[r²SCAN+rVV10] amorphous SiO2 bearing 2.1 trimethylsiloxy groups and 2.1 OH groups per nm², etch step (*O)3Si(OSi(CH3)3) + HF(g) → (*O)2SiF(OSi(CH3)3) + *OH (HF breaking the Si-O back bond), reaction site: Si, initial bonds to O: 1.59, 1.61, 1.65 and 1.65 Å, bond broken: 1.65 Å, cell area: 1.45 nm² (remark: one patch of a glass that a learned potential made; one site of one small amorphous model): r(Si–F) (newly formed bond, product) = 1.59 Å, r(O–H) (newly formed bond, product) = 0.97 Å